crystal	case	theory	zero-point energy [eV]
gaseous MgCp(SMe)⁻	doublet, anion of: (cyclopentadienyl)(methanethiolato)magnesium	ωB97X-D3(BJ)	3.314